At the r²SCAN level, Ni₂Si₃W (No. 26) shows an energy of formation of -0.37 eV/atom.
According to r²SCAN, GaHfMg₂Rh₄ (No. 123) has an energy of formation of -0.84 eV/atom.
According to r²SCAN, Mn2Pd5Pt5 (C2/m) has an energy of formation of -0.32 eV/atom.
According to r²SCAN, O₆PuRa₂Sc (No. 225) has an energy of formation of -3.31 eV/atom.
At the r²SCAN level, CrNi₂Se₄ (No. 2) shows an energy of formation of -0.47 eV/atom.
According to r2SCAN+rVV10, C2H3MnN9O (P21/c) has an energy of formation of -0.15 eV/atom.
At the r²SCAN level, Au₃Cu₄Mg₂ (No. 12) shows an energy of formation of -0.22 eV/atom.
According to r²SCAN, Co₅FeS₈ (No. 216) has an energy of formation of -0.53 eV/atom.
According to r2SCAN+rVV10, Ca₂Na₃Te₆U (No. 12) has an energy of formation of -1.35 eV/atom.
According to r2SCAN+rVV10, Br₂ClI₃K₆ (No. 12) has an energy of formation of -1.88 eV/atom.
At the r²SCAN level, AgIrMg₃ (No. 63) shows an energy of formation of -0.26 eV/atom.
According to r²SCAN, C₃Cr₂Ga₃Nb₄ (No. 15) has an energy of formation of -0.42 eV/atom.